DFT results

r²SCAN predicts that a Zn atom (neighbours O at 1.90, 1.92, 1.96 and 2.38 Å; nearest metal Zn at 2.58 Å; 2.24 Å from the defect) at an O vacancy (charge +2; the missing O was bonded to 4 Zn; nearest metals Zn at 1.6 Å, Zn at 1.9 Å, Zn at 2.2 Å, Zn at 2.5 Å and Zn at 3.1 Å) in amorphous gallium-zinc oxide (1:5 Ga:Zn) (remark: such values missed their lab check; a learned potential made the glass; includes a lasting rearrangement of the glass) has a quadrupole coupling C_Q of ⁶⁷Zn of 43.5 MHz and a field-gradient asymmetry η of 0.37.
r²SCAN predicts that the 15 O atoms (those within 4 Å of the defect) at an O vacancy holding one H (charge -1; as H on metal; the missing O was bonded to 3 Ga; nearest metals Ga at 1.7 Å, Ga at 1.7 Å, Ga at 2.0 Å, Ga at 3.3 Å and Ga at 3.3 Å) in Ga2O3 in the amorphous phase (remark: not checked against measurements; a learned potential made the glass; metals trap two of the electrons; without the cell's charged background, about 0.2 eV higher per unit of positive charge) has a mean initial-state O 1s binding-energy shift (relative to the same atoms without the defect) of -0.21 eV.
HISS predicts that a regular O atom near the interface of SiO2 on the polar faces of 4H-SiC (0.9 Å into the amorphous SiO2 from interface 1, the Si face, (0001), of 4H-SiC against SiO2, total charge +1, reaction: H in a bond of the channel → H on the interface's O) (remark: one path at one site in one model; the reactants have a lower arrangement; not checked against measurements) has a forward barrier of 0.61 eV and a reaction energy (final less initial state) of -0.64 eV.
HSE06 on r2SCAN geometries predicts that an O atom (bonded to 2 In and 2 Zn; 3.18 Å from the defect) at interstitial H (charge -1; as H on metal; nearest metals In at 1.9 Å, In at 2.0 Å, In at 2.6 Å, In at 3.2 Å and In at 3.5 Å) in amorphous In-Zn oxide (In:Zn = 1:1) (remark: such values missed their lab check; a learned potential made the glass; usually not the lowest form at this charge; the sign means little, as η is near 1) has a quadrupole coupling C_Q of ¹⁷O of 3.59 MHz.
r²SCAN predicts that WC [P-6m2, #187] (WC prototype, relaxed (0001)[1-100] shear at fixed hydrostatic pressure P = 8 GPa, stress and strain referenced to the unsheared crystal at P) has a distance between the W-C neighbours that the load stretches most (at 14% shear strain) of 2.410 Å, a distance between the W-C neighbours that the load stretches most (at 15.7% shear strain) of 2.464 Å, a distance between the W-C neighbours that the load stretches most (at 17.5% shear strain) of 2.527 Å and a distance between the W-C neighbours that the load stretches most (at 21% shear strain) of 2.643 Å.
transition-state theory with Eckart tunneling on ωB97M-V//ωB97X-D3(BJ) predicts that MoH3Cl2 + SiH4 → MoH4Cl + SiH3Cl (gas-phase ligand exchange) (remark: not checked against measurements; a lower saddle may exist) has a log10 of the reaction probability per collision (100 °C, high-pressure limit) of -13.0, a log10 of the reaction probability per collision (200 °C, high-pressure limit) of -11.1, a log10 of the reaction probability per collision (300 °C, high-pressure limit) of -9.9 and a log10 of the reaction probability per collision (400 °C, high-pressure limit) of -9.0.
HSE06 predicts that Mn on Mg's site in Mg3CdTe4 [P-43m] (an ordered alloy) (remark: this method missed its lab check) has an only stable charge of 0.00 e.
r²SCAN gives Ti migration by the vacancy mechanism in NiSi2 [Fm-3m] (on Ni's site, paired with a vacancy of Ni) a Bader charge of Ti (at the transition state) of 1.17 e, a magnetic moment of Ti (at the transition state) of 0 μB, a relaxation volume (at the transition state) of 5.9 Å³, a shortest Ti-Si distance (at the transition state) of 2.44 Å and a shortest Ti-Ni distance (at the transition state) of 2.78 Å.
r2SCAN+rVV10 gives one Ne atom in Y2Si2O7 glass (deepest energy well in a single cell, centered 2.5 Å from the closest atom of the undisturbed matrix, with a closest contact of 2.59 Å between Ne and O) (remark: not checked against measurements; a learned potential made the glass) a solution energy (from the free gas, negative if bound) of 0.00 eV and a zero-point correction to the solution energy of 0.03 eV.
RPBE//rev-vdW-DF2 predicts that CCCHCHCO adsorbed on the Rh(100) surface (remark: the same calculation in rev-vdW-DF2 missed its lab check) has a formation energy (against CH4(g), H2O(g) and H2(g)) of 7.12 eV.
rev-vdW-DF2 predicts that the band of the Si-O stretch of OH bonded to Si (one mode per cell) at the reacting site after the step O-HfCl3* + H2S → O-HfCl2(SH)* + HCl (earlier: HfCl4 binds at O-H and loses Cl as HCl) on alpha-cristobalite SiO2 (101) surface carrying 4.9 × 10¹⁴ single silanols/cm² (cell covering 1.6 square nanometres) (remark: not checked against measurements; the product may have lower forms) has an infrared intensity (per cell, field normal to the surface) of 45 km/mol.
ωB97M-V//ωB97X-D3(BJ) predicts that gaseous Y(NH2)(OEt)2 (name: amidodiethoxoyttrium) (remark: not checked against measurements) has a vertical ionization energy of 8.73 eV, an adiabatic ionization energy of 7.98 eV, a vertical electron affinity of 0.04 eV, an adiabatic electron affinity of 0.28 eV and an anion vertical detachment energy of 0.47 eV.
r2SCAN+rVV10 with HSE06 band edges predicts that a substitutional Cl impurity at the Te site (ClTe) in BiSbTe3 [P2/m, #10] (ordered-alloy host, Wyckoff position 1e, coordinated by 2 Sb and 4 Bi (mean bond length 3.23 Å), growth limit most favourable to the defect, Δμ(Cl) = -1.58 eV, Δμ(Te) = -0.22 eV vs. the elemental phases) (remark: an unsure finite-size correction; not checked against measurements) has a formation energy with Fermi level at valence band top (charge +1) of 0.04 eV and a formation energy with Fermi level in mid gap of 0.34 eV.
HSE06 on r2SCAN geometries predicts that a Ga atom (bonded to 5 O; 3.35 Å from the defect) at an O vacancy holding two H (charge +2; as one H on metal and a hydroxyl; the missing O was bonded to 1 Ga and 3 Zn; nearest metals Zn at 1.8 Å, Zn at 1.9 Å, Ga at 2.2 Å, Zn at 2.9 Å and Ga at 3.3 Å) in amorphous 1:3:2 indium-gallium-zinc oxide (remark: such values missed their lab check; a learned potential made the glass; the sign means little, as η is near 1) has a quadrupole coupling C_Q of ⁷¹Ga of 8.1 MHz.
r²SCAN gives an O atom (bonded to 3 In and 1 Zn; 3.14 Å from the defect) at an O vacancy (charge +2; the missing O was bonded to 1 In and 2 Ga; nearest metals Ga at 2.4 Å, In at 2.5 Å, Ga at 3.4 Å, In at 3.4 Å and Ga at 3.4 Å) in amorphous In-Ga-Zn oxide (In:Ga:Zn = 2:3:1) (remark: not checked against measurements; a learned potential made the glass; includes a lasting rearrangement of the glass; without the cell's charged background, about 0.2 eV higher per unit of positive charge; with the core hole its sign may differ) an initial-state O 1s binding-energy shift (relative to its element's mean in the defect-free film) of -0.13 eV and an initial-state O 1s binding-energy shift (relative to the same atom without the defect) of 0.04 eV.
r2SCAN-D4/SMD//B3LYP-D4 with 12 explicit outer waters gives the aqueous equilibrium [TiO(C2H3O2)(OH)3(H2O)]²⁻ + C2H4O2 ⇌ [TiO(C2H3O2)2(OH)2]²⁻ + 2 H2O (ligand, in any protonation state: acetate) (remark: not checked against measurements, and ωB97M-V/SMD's mean absolute error on binding constants is 2.5 log units) a log10 of the equilibrium constant at 25 °C of 2.7.
rev-vdW-DF2 predicts that an ordered monolayer of the thiol C4H10S (R-SH → RS* + H*, R = butyl, H* on a surface anion) on clean GaN(10-10) (areal density 3.04 nm⁻², 1-molecule supercell) (remark: this kind of calculation missed its lab check) has a monolayer thickness (from the uncoated surface's top atom to the molecules', not counting H) of 4.1 Å.
PBE0-D3(BJ) on r2SCAN+rVV10 geometries predicts that one Ne atom in amorphous Sc2O3 (at one cell's lowest site, centred 2.06 Å from the nearest atom of the undisturbed glass, closest contact Ne to O 2.33 Å) (remark: not checked against measurements; a learned potential made the glass) has a solution energy (from the free gas, negative if bound) of 1.19 eV.
harmonic transition-state theory on RPBE//rev-vdW-DF2 predicts that the reaction SiH3Cl* → SiH2Cl* + H* on Ru/Si-terminated CsCl-type RuSi(110) precovered with 2.1 tmm per nm² (0.97 nm² cell, tmm: trimethylenemethane) (remark: it may split as it lands) has a log10 of the forward rate constant in s⁻¹ (200 °C) of 10.2, a log10 of the forward rate constant in s⁻¹ (300 °C) of 10.7 and a log10 of the forward rate constant in s⁻¹ (400 °C) of 11.1.
RPBE//rev-vdW-DF2 predicts that the reaction Pt(CH3)3(Cp)* → Pt(CH3)3* + (Cp)* on Pt(111) (remark: only an estimate, as no saddle converged; the reactant is unbound in this method, so this means little) has an activation barrier from the adsorbed reactant of 0.92 eV.
harmonic transition-state theory on rev-vdW-DF2 predicts that the dissociation of adsorbed N2O into adsorbed N2 and O on the Ru(0001) surface precovered with 1.9 MeCp ligands per nm² (1.59 nm² of surface per periodic cell) (remark: this method missed its lab check on clean surfaces' barriers) has a log10 of the forward rate constant in s⁻¹ (200 °C) of 11.5, a log10 of the forward rate constant in s⁻¹ (300 °C) of 11.8, a log10 of the forward rate constant in s⁻¹ (400 °C) of 12.1, a log10 of the backward rate constant in s⁻¹ (300 °C, per site at unit coverages) of -12.4 and a log10 of the reaction probability per collision from the gas (300 °C, if the layer doesn't block it) of 0.0.
DD-PBE0 + transition-state theory with r2SCAN prefactors gives V_O containing one H in amorphous Al_1Sn_2Zn_4O_x (site average) (remark: a learned potential made the glass; not checked against measurements) a log10 of the lowest-barrier hop's rate per second (charge +1, H moves among the metals, at 100 °C) of -8.9, a log10 of the lowest-barrier hop's rate per second (charge +1, H moves among the metals, at 250 °C) of -2.6 and a log10 of the lowest-barrier hop's rate per second (charge +1, H moves among the metals, at 400 °C) of 0.8.
HSE06+D3(BJ)//r2SCAN+rVV10 predicts that a single F adatom on 1L-MoTe2 (remark: not checked against measurements) has an adsorption energy from the free atom (negative if bound) of -2.004 eV.
r2SCAN-D4//ωB97X-D3(BJ) gives gaseous Nb(iPr)F4 (name: tetrafluoro(isopropyl)niobium) (remark: not checked against measurements) a vertical ionization energy of 9.83 eV, an adiabatic ionization energy of 8.70 eV, a vertical electron affinity of 0.74 eV, an adiabatic electron affinity of 1.32 eV and an anion vertical detachment energy of 1.76 eV.
r2SCAN+rVV10 on rescaled rev-vdW-DF2 geometries gives Si migration (inward) at Al3Ti(110) (Al termination) (Si coverage 1.4 atoms/nm², from the most stable surface site to the most stable subsurface site up to 2.15 Å deep) (remark: not checked against measurements; metastable, as a structure with a displaced host atom lies lower; a lower minimum on the outer side makes the barrier from there higher; the saddle leads to a state with a displaced host atom) an overall barrier (without zero-point energy) of 1.70 eV.
r2SCAN+rVV10 predicts that the band of the bend of SiH bonded to B, two Si and Sn (2 modes per cell) at the reacting site after the step BH3(g) → BH2* + H* (at the two atoms of one dimer (bare Si and bare Sn)) on clean Si(001)-2×1 (2.4 nm² cell) (remark: the product may have lower forms) has a harmonic wavenumber of the band's lowest mode of 581 cm-1 and a harmonic wavenumber of the band's highest mode of 614 cm-1.
DD-PBE0 gives F_O in a-InGaZnO4 (O site, defect-free cell: d(O–Ga) = 1.90 Å, d(O–Zn) = 2.13 Å, d(O–In) = 2.18, 2.25 Å) (remark: a learned potential made the glass; not checked against measurements; one site in one model) a Fermi level, counted upwards from the conduction band minimum, at which the ion takes two electrons and parts into a neutral O vacancy and a distant ion (charge +1) of 0.25 eV.
PBEsol predicts that H at the fcc Cu Σ7 (111) twist GB (number of solute atoms per unit GB area = 0.86 nm⁻²) (remark: the same calculation in r2SCAN missed its lab check) has a segregation energy from its most stable site in bulk Cu (negative if bound) (most stable site) of -0.16 eV.
rev-vdW-DF2 gives the band of the Ir-F stretch of F bonded to Ir (one mode per cell) at the reacting site after the step MoF6 → MoF5* + F* on clean Ir(111) (cell covering 1.0 square nanometres) (remark: the product may have lower forms) a mean length of the stretching bonds of 1.960 Å.
r2SCAN+rVV10 gives the 8-formula-unit SrHfO3 perovskite supercell with 1 C substituted for Hf (P1, zero stress) (remark: not checked against measurements) a mean bond length of Sr of 2.676 Å, a shortest bond of Sr of 2.428 Å, an effective coordination number of Sr of 8.1, a largest displacement of Sr from its ideal site of 0.46 Å, a mean bond length of Hf of 2.061 Å and a shortest bond of Hf of 1.889 Å.
LAK on r2SCAN geometries predicts that an O atom (bonded to 2 In and 2 Zn; 3.54 Å from the defect) at interstitial H (charge -1; as H on metal; nearest metals Zn at 1.6 Å, Zn at 1.8 Å, Zn at 2.2 Å, Zn at 3.3 Å and Zn at 3.3 Å) in amorphous indium-zinc oxide (1:5 In:Zn) (remark: such values missed their lab check; a learned potential made the glass; usually not the lowest form at this charge; includes a lasting rearrangement of the glass) has a quadrupole coupling C_Q of ¹⁷O of -2.50 MHz.
LAK on r2SCAN geometries gives an O atom (bonded to 2 In and 1 Ga; to 3 In and 1 Ga without the defect; 3.09 Å from the defect) at interstitial H (charge -1; as a hydroxyl; nearest metals Ga at 2.7 Å, Zn at 2.7 Å, In at 2.8 Å, In at 3.0 Å and In at 3.2 Å) in amorphous 10:1:1 indium-gallium-zinc oxide (remark: such values missed their lab check; a learned potential made the glass; it may ionize in a larger cell; metals trap two of the electrons, and in HSE06 such forms are almost never as stable as charge +1; includes a lasting rearrangement of the glass) a quadrupole coupling C_Q of ¹⁷O of 5.05 MHz.